Calculated properties

monoclinic Li₂Mn₂CoO₈ [C2/m] was studied in MACE-MPA-0 (machine-learned potential), where its average volume per atom equals 10.5 A^3/atom.